Within PBEsol, Bi4O7 in P-1 (-1% biaxial strain in the (001) plane) is found to have a lowest optical phonon frequency at Γ (imaginary shown as negative) of 46.98 cm^-1.